Simulation summary

With DD-PBE0 on HSE06 geometries, we obtain for a S–In defect pair (S_Ge–In_Ge) in germanium (Ge) (at the measured lattice, charge 0, spin 1/2, about C3v symmetry, nucleus: Ge with 4 Ge at 2.45 Å, 6.1 Å from the atom with the most spin, mean of 6 alike) (remark: the cell is far too small for this state; sensitive to the k-mesh; the isotropic part lacks core polarization) an isotropic ⁷³Ge hyperfine coupling a of -17.4 MHz and an axial ⁷³Ge hyperfine coupling b (A∥ = a + 2b) of -0.39 MHz.